| crystal | symmetry | theory | result |
|---|---|---|---|
| CeIn2GaI6 | R3 | r²SCAN+U | gallium 4s occupation number per atom 1.9; band center ε_4s − E_VBM of occupied Ga states -3.61 eV; gallium 4p occupation number per atom 1.0; iodine 5p occupation number per atom 5.3; band center ε_5p − E_VBM of occupied I states -1.93 eV |
| ordered Hf0.5Zr0.5Pt3 | P4/mmm | DFT-r2SCAN | atomic volume 16.2 A^3/atom |